At the r²SCAN+rVV10 level, initially clean monoclinic WO₃(001) with 3.7 O atoms per nm² replaced by S (surface unit cell of 1.08 nm²) (remark: from a provisional projection) shows a ⟨ICOHP⟩ of S–W bonds, added S bound to 1 W of -8.45 eV and a ⟨ICOBI⟩(S–W), added S, CN_W = 1 of 2.00.